First-principles data

* h-boron nitride [No. 194], (N(B)–B(N)) defect complex, at the measured lattice, charge -1, spin 1/2, about C1 symmetry, nucleus: B with 3 N at 1.38 to 1.45 Å, 2.49 Å from the atom with the most spin: PBEsol on HSE06 geometries (remark: this charge is never the stable one) ¹¹B Fermi contact term A_iso 1.82 MHz, A_dip(¹¹B) (A∥ = A_iso + 2A_dip) 2.67 MHz, boron-11 quadrupole coupling constant (QCC) 3.34 MHz, local spin population from Voronoi analysis 0.037 electrons